compound & space group & method & density of states within about 0.2 eV of the Fermi level [states/eV per atom] & shear modulus (Hill average) [GPa] & Young's modulus (Hill average) [GPa] & elastic constant C11 [GPa] & elastic constant C12 [GPa] & elastic constant C13 [GPa] \\
\hline
ordered Zr0.5Hf0.5C & P4/mmm & r2SCAN & 0.120 & 182.4 & 435.9 & 476.3 & 126.4 & 110.0 \\